Computed values

* V2Ag4O7 in Pbca, orthorhombic: PBEsol (remark: it relaxed far from the starting structure) cell volume per atom 14.0 Å3/atom